First-principles data

r2SCAN predicts that rhombohedral Zr$_2$MgCaN$_4$ (R-3m) has a density of 5.09 g/cm³, an energy above competing phases of 13 meV/atom and a cohesive energy of 5.97 eV/atom.